Simulation summary

Calculations on Ba2GeSe4 [P2_1/m, no. 11] with DFT (r2SCAN) yield a one-third of the trace of the high-frequency dielectric tensor of 5.332 and a zero-frequency electronic refractive index (directional average) of 2.309.
With GAM, we obtain for RbBaP [P6_3/mmc, no. 194] (remark: doubtful) a one-third of the trace of the high-frequency dielectric tensor of 7.938 and a zero-frequency electronic refractive index (directional average) of 2.817.
Calculations on Sr2GaPO6 [Fm-3m, no. 225] with EV93 yield a one-third of the trace of the high-frequency dielectric tensor of 4.160, a zero-frequency electronic refractive index (directional average) of 2.040 and an optical anisotropy Δn (ne − no) of 0.000.
With DFT-PBEsol, we obtain for K3ScNb2O8 [P-3m1] a one-third of the trace of the high-frequency dielectric tensor of 3.488, a zero-frequency electronic refractive index (directional average) of 1.868 and an optical anisotropy Δn (ne − no) of 0.024.
With DFT-PBEsol, we obtain for SrCaSc2P2O2 [Pm] a one-third of the trace of the high-frequency dielectric tensor of 6.417 and a zero-frequency electronic refractive index (directional average) of 2.533.
With DFT (r2SCAN), we obtain for Mg4Te3Se [Pm-3m] (remark: doubtful) a one-third of the trace of the high-frequency dielectric tensor of 7.073 and a zero-frequency electronic refractive index (directional average) of 2.659.
With SG4, we obtain for PbN3Cl [P2_1/m, no. 11] (uniaxial strain ε = +2.4% along [001]) a one-third of the trace of the high-frequency dielectric tensor of 5.257 and a zero-frequency electronic refractive index (directional average) of 2.293.
Calculations on Cs2ThI2Br4 [C2/m, no. 12] with DFT (r2SCAN) yield a one-third of the trace of the high-frequency dielectric tensor of 3.148 and a zero-frequency electronic refractive index (directional average) of 1.774.
Calculations on KNa3SiCN4 [Cm] with DFT-PBEsol (remark: doubtful) yield a one-third of the trace of the high-frequency dielectric tensor of 3.508 and a zero-frequency electronic refractive index (directional average) of 1.873.
With r2SCAN+D4, we obtain for Al2Se5 [I4/m] (+1% uniaxial strain along [100]) a one-third of the trace of the high-frequency dielectric tensor of 8.069 and a zero-frequency electronic refractive index (directional average) of 2.841.
Calculations on CaTlO6Br [P312] (on the lattice of CaTlO6I) with GAM (remark: doubtful) yield a one-third of the trace of the high-frequency dielectric tensor of 4.803 and a zero-frequency electronic refractive index (directional average) of 2.192.
Calculations on CaSnPbTe3 [Imm2, no. 44] with DFT-PBEsol (remark: doubtful) yield a one-third of the trace of the high-frequency dielectric tensor of 20.12 and a zero-frequency electronic refractive index (directional average) of 4.485.
With r2SCAN+D3(BJ), we obtain for barium metaniobate (BaNb2O6) [C2/m, no. 12] a one-third of the trace of the high-frequency dielectric tensor of 3.912 and a zero-frequency electronic refractive index (directional average) of 1.978.
With DFT (r2SCAN), we obtain for CaSO2 [Aea2] a one-third of the trace of the high-frequency dielectric tensor of 3.949 and a zero-frequency electronic refractive index (directional average) of 1.987.
With DFT-PBEsol, we obtain for Ag2B2SeTe3 [C2, no. 5] (biaxially strained by +3% in the (001) plane) (remark: doubtful) a one-third of the trace of the high-frequency dielectric tensor of 11.56 and a zero-frequency electronic refractive index (directional average) of 3.400.
With DFT-PBEsol, we obtain for chalcopyrite CuBSe2 (biaxially strained by +1.5% in the (001) plane) (remark: doubtful) a one-third of the trace of the high-frequency dielectric tensor of 9.924 and a zero-frequency electronic refractive index (directional average) of 3.150.